Calculated properties

With CCSD(T)//ωB97X-D3(BJ), we obtain for the gas-phase dissociative ionization e⁻ + SeMe(NCO) → Se(NCO) + CH3⁺ + 2 e⁻ (remark: not checked against measurements) a thermochemical threshold energy at 0 K of 12.41 eV.
With RPBE//rev-vdW-DF2, we obtain for acac adsorbed on Al/Sc-terminated Al3Sc(111) (acac: acetylacetonate) (remark: the same calculation in rev-vdW-DF2 missed its lab check) a formation energy (against CH4(g), H2O(g) and H2(g)) of 5.01 eV.
With r2SCAN+rVV10, we obtain for PCl3 adsorbate on the (101) surface of α-cristobalite SiO2 bearing 2.4 Me3SiO– and 2.4 OH groups per nm² (associative (non-dissociative) adsorption at 0.61 nm⁻²) (remark: distant slab atoms move, so it may depend on the cell's size; one of several forms of this termination) a shortest nonbonded distance from adsorbate P to surface H of 2.70 Å and a largest change in P-Cl bond length on adsorption of 0.008 Å.
With r2SCAN with semicore states, we obtain for a Ga atom (bonded to 4 O at 1.78 to 1.90 Å) in amorphous InGaZnO4 of low density (5.53 g/cm³) (defect-free, quenched sample 5) (remark: such values missed their lab check; a learned potential made the glass) a quadrupole coupling C_Q of ⁷¹Ga of 19.3 MHz.
Calculations on the reaction N-H* + SiH2(NEt2)2 → N-SiH2(NEt2)* + HNEt2 (SiH2(NEt2)2 = bis(diethylamino)silane) on amorphous Si3N4 with 4.3×10¹⁴ cm⁻² NH2 and 4.3×10¹⁴ cm⁻² NH (at a gas pressure of 10 Pa, in a 2.33 nm² simulation cell) with transition-state theory on optB88-vdW//r2SCAN+rVV10 (remark: r2SCAN+rVV10 missed its lab check on sticking probabilities; its edge-sharing tetrahedra may be unusually reactive; one patch of a glass that a learned potential made; the slab has a lower form) yield a Arrhenius activation energy of the reaction from the adsorbed state (250 °C) of 1.36 eV, a log10 of the rate constant of the reaction from the adsorbed state in s⁻¹ (250 °C) of -1.5, a log10 of the reverse rate constant in s⁻¹ (250 °C) of -2.5 and a log10 of the reaction probability per collision (250 °C) of -10.7.
With ωB97X-D3(BJ), we obtain for gaseous SbH2(NCO)⁻ (doublet, anion of: dihydrido(isocyanato)antimony) a zero-point energy of 0.661 eV, a lowest harmonic wavenumber of 55 cm-1 and a highest harmonic wavenumber of 2218 cm-1.
Calculations on gaseous InCl2 (name: indium dichloride) with binary-encounter-Bethe (BEB) theory on Hartree-Fock orbitals with an ωB97M-V threshold (remark: not checked against measurements) yield an electron-impact ionization rate coefficient (Maxwellian electrons, kT = 2 eV) of 2.6e-16 m³/s, an electron-impact ionization rate coefficient (Maxwellian electrons, kT = 3 eV) of 2.2e-15 m³/s, an electron-impact ionization rate coefficient (Maxwellian electrons, kT = 5 eV) of 1.4e-14 m³/s and an electron-impact ionization rate coefficient (Maxwellian electrons, kT = 10 eV) of 7.3e-14 m³/s.
Calculations on an O atom (neighbours Ga at 1.82 Å (which has 4 O), In at 2.11 Å (6 O), In at 2.14 Å (6 O); 3.88 Å from the defect) at an O vacancy (charge 0; the missing O was bonded to 1 In and 2 Ga; nearest metals Ga at 1.6 Å, Ga at 1.8 Å, In at 2.2 Å, Ga at 3.2 Å and Ga at 3.5 Å) in amorphous indium-gallium oxide (1:2 In:Ga) with r2SCAN (remark: such values missed their lab check; a learned potential made the glass) yield a quadrupole coupling C_Q of ¹⁷O of 5.05 MHz and a field-gradient asymmetry η of 0.76.
With PBEsol, we obtain for Lu-doped wurtzite AlN with Lu on 16.7% of cation sites ((0001) growth plane, +3% biaxial strain, disorder represented by a single quasi-random Al40Lu8N48 supercell) (remark: not checked against measurements) a static permittivity perpendicular to c (at fixed strain) of 9.67 and a static permittivity along c (at fixed strain) of 12.93.
Calculations on Zr-site Ge paired with O-site N in monoclinic zirconium(IV) oxide [No. 14] (charge -1, at a 4-fold site of O, C1 symmetry, atom: the defect's N, with 1 Ge, 3 Zr and 3 O as neighbours) with r2SCAN yield a single-atom (Einstein) wavenumber (stiffest axis, with all other atoms held) of 668 cm-1, a single-atom (Einstein) wavenumber (middle axis, with all other atoms held) of 510 cm-1 and a single-atom (Einstein) wavenumber (softest axis, with all other atoms held) of 416 cm-1.
Calculations on Ti on Hf's site in monoclinic HfO2 [P21/c] (charge -2, spin 1, about C1 symmetry, nucleus: Hf with 7 O at 2.06 to 2.25 Å, 4.02 Å from the atom with the most spin) with r2SCAN on HSE06 geometries (remark: hardly checked against measurements for such a metal; the isotropic part lacks core polarization) yield an isotropic ¹⁷⁷Hf hyperfine coupling a of 2.46 MHz and an axial ¹⁷⁷Hf hyperfine coupling b (A∥ = a + 2b) of 0.19 MHz.
Calculations on the gas-phase dissociative electron attachment e⁻ + GeH2Ph → GeH2 + Ph⁻ with ωB97M-V//ωB97X-D3(BJ) (remark: not checked against measurements) yield a thermochemical threshold energy at 0 K of 1.46 eV.
Calculations on the reaction Si-H* + HfCl4 → Si-HfCl3* + HCl (ligand exchange on a hydrogen-ended surface) on Si(111) with one H atom bonded to every first-layer Si atom (periodic surface cell, 1.15 nm²) with HSE06-D3(BJ)//r2SCAN+rVV10 (remark: not checked against measurements) yield an activation barrier (from the adsorbed state) of 1.96 eV, a transition-state energy (relative to the separated reactants) of 1.39 eV, a reverse barrier (from the adsorbed products) of 0.38 eV and an overall barrier (largest rise from any state to a later one, desorption included) of 1.96 eV.
Calculations on a single interstitial Ru atom in a-Ta50N32O18 (inserted into the largest voids, then relaxed, average over sites) with r2SCAN (remark: a learned potential made the glass) yield a Bader charge of Ru (at rest) of -0.57 e, a Bader volume of Ru (at rest) of 18.9 Å³, a magnetic moment of Ru (at rest) of 0.0 μB and a distance from Ru to its nearest atom (at rest) of 2.16 Å.
Calculations on interstitial O in TiSi2 [Fddd] (under 1 bar each of H2O and H2, if no compound forms) with r2SCAN+rVV10 on rescaled r2SCAN geometries (remark: not checked against measurements) yield a log10 of the solubility in O atoms per host atom (100 °C) of -17.8, a log10 of the solubility in O atoms per host atom (400 °C) of -10.7 and a log10 of the solubility in O atoms per host atom (800 °C) of -7.3.
Calculations on the initial uptake of HfCl4 after the inhibitor (dimethylamino)trimethylsilane (100 Pa; a full layer wherever it stays) on Co(0001), with a full layer of H in fcc hollows versus amorphous SiO2 with 4.1 OH per nm² (precursor pressure at the surface 10 Pa) with transition-state theory on r2SCAN+rVV10 (no better than guessing on published processes) (remark: this method missed its lab check on sticking probabilities; first steps on ideal surfaces, not a film's selectivity; one patch of a glass that a learned potential made; the limits are for a further step that takes 1 s or no time; the slab has a lower form; this approach missed its lab check on selectivity; uptake on H-covered Co may be too high; uptake on SiO2 may be too high) yield a lower limit of log10 of the uptake rate on H-covered Co over that on SiO2 (150 °C) of -5.6, a lower limit of log10 of the uptake rate on H-covered Co over that on SiO2 (250 °C) of -6.8, a upper limit of log10 of the uptake rate on H-covered Co over that on SiO2 (150 °C) of 5.5 and a upper limit of log10 of the uptake rate on H-covered Co over that on SiO2 (250 °C) of 4.5.
With scalar-relativistic r2SCAN, we obtain for the Si–In pair (neutral atoms, isolated) (most stable electronic state found) a highest occupied orbital energy (0.6 Å apart) of -1.87 eV, a highest occupied orbital energy (0.7 Å apart) of -5.08 eV, a highest occupied orbital energy (0.8 Å apart) of -7.02 eV, a highest occupied orbital energy (0.9 Å apart) of -6.39 eV, a highest occupied orbital energy (1 Å apart) of -6.29 eV and a highest occupied orbital energy (1.1 Å apart) of -6.03 eV.
With PBEsol, we obtain for randomly placed Zr atoms on Al sites in Al3Zr (zirconium trialuminide) [No. 139] (D023 phase, concentration of 16% on the Al sublattice, or 12.0 per 100 total lattice sites) a density of 4.66 g/cm³ and a volume change from the perfect crystal with as many sites (uncertain by 0.5 points or more) of 6.1 %.
Calculations on AlN [P63mc] (wurtzite structure, under a constant hydrostatic tension of 2 GPa, in tension along [2-1-10], other stresses relaxed, stress and strain counted from the hydrostatic state) with r2SCAN yield a true tensile stress (at 15% tensile strain) of 35.6 GPa, a true tensile stress (at 17.5% tensile strain) of 37.9 GPa, a true tensile stress (at 18.2% tensile strain) of 37.9 GPa and a true tensile stress (at 18.8% tensile strain) of 37.6 GPa.
Calculations on the reaction Ru(EtCp)2 → C14H17Ru* + H* (by C-H scission; Ru(EtCp)2 = bis(ethylcyclopentadienyl)ruthenium) on pristine Ru(0001) (simulation cell cross-section 1.01 nm²) with r2SCAN+rVV10 (remark: not checked against measurements) yield a reaction energy (from the separated reactants to the adsorbed products, with the surface annealed) of -2.93 eV.
Calculations on a free-standing 0.72 nm thick (100) film of NiAl (nickel monoaluminide) [No. 221] (5-atomic-layer slab, Al termination on both surfaces, ordered H overlayer adsorbed on the upper one at a coverage of 6.1 atoms/nm²) with PBEsol on rescaled r2SCAN geometries yield a density of states at the Fermi level (per atom of the conductor) of 0.392 states/(eV atom).
With rev-vdW-DF2//r2SCAN+rVV10, we obtain for an inhibitor layer of phenol (bound by phenol → C6H5O* + ½ H2) on bare W(110) (1.48 nm² cell) (remark: r2SCAN+rVV10 missed its lab check on layers' densities and losses; its electronic state is in doubt) a reaction energy per added molecule (from 2.7 to 3.4 per nm²) of -1.02 eV.
Calculations on an In atom (bonded to 5 O and 1 H; to 5 O without the defect; 1.91 Å from the defect) at interstitial H (charge -1; as H on metal; nearest metals In at 1.8 Å, In at 1.9 Å, Zn at 3.1 Å, In at 3.3 Å and Ga at 3.3 Å) in amorphous phase of In-Ga-Zn-O with 4:1:1 cation stoichiometry with r2SCAN (remark: not checked against measurements; a learned potential made the glass; usually not the lowest form at this charge; without the cell's charged background, about 0.2 eV higher per unit of positive charge; with the core hole its sign may differ) yield an initial-state In 1s binding-energy shift (relative to its element's mean in the defect-free film) of -0.36 eV and an initial-state In 1s binding-energy shift (relative to the same atom without the defect) of -0.18 eV.
Calculations on the aqueous cleavage of the B-N bond of B(OH)2-NHBH2 (a cluster model of boron nitride) by HF2⁻ (associative pathway, 3 additional explicit waters, etchant concentration 1 mol/L) with r2SCAN-D4/SMD//B3LYP-D4 (remark: this method missed its lab check; in ωB97M-V/SMD it lies below a neighboring minimum, so is no barrier from that side) yield a Gibbs energy of the third transition state relative to the separated reactants (B-N breaks, 25 °C) of 50.4 kJ/mol.
With r2SCAN, we obtain for the bcc Mo(110) / 7 atomic planes of N-terminated WC-type TaN(0001) / bcc Mo(110) junction (listed from the bottom up, matched at 15:14:15 surface cells, strained by up to 0.9%, close-packed rows parallel) (remark: an idealized interface) an interlayer spacing (between the lower Mo and the TaN) of 1.42 Å, a shortest Mo-N distance (between the lower Mo and the TaN) of 2.13 Å and a shortest Mo-Ta distance (between the lower Mo and the TaN) of 2.82 Å.
With r2SCAN, we obtain for an H atom (neighbours Zn at 1.70 Å (which has 4 O), In at 1.96 Å (4 O); nearest O at 2.17 and 2.39 Å) at interstitial H (charge 0; as H on metal; nearest metals Zn at 1.7 Å, In at 2.0 Å, Zn at 2.3 Å, In at 2.8 Å and In at 2.9 Å) in amorphous indium-zinc oxide (1:2 In:Zn) (remark: a learned potential made the glass; the structure isn't a minimum in HSE06; this form is never the stable one in HSE06) a net s spin on the atom (in its PAW sphere) of 0.146 electrons.
With HSE06 + Boltzmann transport with a constant mean free path, we obtain for Ba1 Pd1 [No. 63] (at the r2SCAN equilibrium geometry, lattice constants ordered a < c < b) (remark: not checked against measurements; this method found a gap on its coarse mesh, which may be false) a transverse orbital magnetoresistance Δρ/ρ (averaged over three axes, with field times mean free path at 100 T nm) of 8.8 %, a transverse orbital magnetoresistance Δρ/ρ (averaged over three axes, with field times mean free path at 1000 T nm) of 180 %, a longitudinal orbital magnetoresistance Δρ/ρ (averaged over three axes, with field times mean free path at 100 T nm) of 3.3 % and a longitudinal orbital magnetoresistance Δρ/ρ (averaged over three axes, with field times mean free path at 1000 T nm) of 33 %.
With LDA, we obtain for a perovskite SrTiO3 supercell of 8 formula units with 1 Ti replaced by Y and another 1 by Ta (lowest-energy configuration found, zero stress, space group P1, pseudocubic axes a ≤ b ≤ c, single-domain response at 0 K and constant strain) (remark: the same calculation in r2SCAN+rVV10 missed its lab check; seems to include a switch that may be irreversible; the cell is polar, so this may be a frozen ferroelectric's response; omits the quantum motion that keeps real SrTiO3 non-polar) a permittivity between fields of ±1 MV/cm (along b) of 222, a polarization induced by 1 MV/cm (along b, in the stiffer sense) of 5.28 μC/cm², an energy density stored at 1 MV/cm (along b, in the stiffer sense) of 2.46 J/cm³, a polarization induced by 1 MV/cm (along b, in the softer sense) of 33.94 μC/cm² and an energy density stored at 1 MV/cm (along b, in the softer sense) of 3.70 J/cm³.
Calculations on a Cl atom (bonded to Ta of the surface; Cl-surface Ta 2.35 Å) of reacted Cl2 (split into 2 × Cl (on Ta)) on structurally distorted (100)-oriented cubic TaN with a bare surface (surface concentration Γ = 0.65 nm⁻²) with PBEsol ΔSCF on r2SCAN+rVV10 geometries (remark: its lab check passed, but had no case like this; the thin slab distorts; the surface is metastable, as it has a lower form; the slab is probably too thin, so it may be 0.4 eV off; other products may be lower) yield a core-level Cl 2p3/2 binding energy (from the Fermi level, calibrated to one measured line) of 198.99 eV.
Calculations on hydrolytic cleavage of the silicon–oxygen bond of the SiO2 model compound SiF3-OSi(OH)3 facilitated by aqueous H3PO4 (associative pathway, 3 additional explicit waters, etchant concentration 1 mol/L) with ωB97M-V/C-PCM//B3LYP-D4 (remark: this method missed its lab check; no saddle was found, so a constrained structure stands in for it) yield a Gibbs energy of the first transition state relative to the separated reactants (Si-O forms, 25 °C) of 23.9 kJ/mol.
Calculations on LaSn2 [Cmmm] (r2SCAN structure, axes a < c < b) with r2SCAN + Boltzmann transport with a constant mean free path (remark: this method missed its lab check) yield an ordinary weak-field Hall coefficient at 295 K (negative if electron-like) (field along a) of 8.07 ×10⁻¹⁰ m³/C, an ordinary weak-field Hall coefficient at 295 K (negative if electron-like) (field along b) of -4.19 ×10⁻¹⁰ m³/C, an ordinary weak-field Hall coefficient at 295 K (negative if electron-like) (field along c) of 1.99 ×10⁻¹⁰ m³/C and an ordinary weak-field Hall coefficient at 295 K (negative if electron-like) (averaged over directions) of 1.96 ×10⁻¹⁰ m³/C.
Calculations on a Ga2Se3 monolayer in the α-In2Se3 structural family (-2% in-plane biaxial strain, coherent polarization reversal, lattice parameters held fixed) with LDA (remark: not checked against measurements; the gap closes away from the polar form, so it's sensitive to the k-mesh) yield a switching barrier of 80.61 meV per 5-atom cell.